With r²SCAN, we obtain for AuCu3 (space group P63/mmc) a total DOS at the Fermi energy calculated with SOC of 0.31 per eV per atom.